First-principles data

We ran r2SCAN+U+rVV10 on monoclinic Mn₂As₃O₆Br (space group P2/c) and found that its bulk modulus is 31 GPa.
When triclinic Ga₇SbSi₈O₂₈ (space group P1) is calculated with DFT-r2SCAN, the bulk modulus is 118 GPa.
When hexagonal ScP (space group P6₃/mmc) is calculated with DFT-r2SCAN, the bulk modulus is 102 GPa.
When orthorhombic Sc₂TeSe₂ (space group Immm) is calculated with r2SCAN+rVV10, the bulk modulus is 49 GPa.
We ran DFT-PBEsol on orthorhombic LiPr₂Ir₂ (space group Immm) and found that its bulk modulus is 79 GPa.
We ran DFT-r2SCAN on TiTaN2 (space group P4/mmm) and found that its bulk modulus is 327 GPa.
We ran DFT-r2SCAN on monoclinic TiTa₅ (space group P2₁/m) and found that its bulk modulus is 186 GPa.
When orthorhombic YFe₂GaC (space group Cmcm) is calculated with DFT-PBEsol, the bulk modulus is 148 GPa.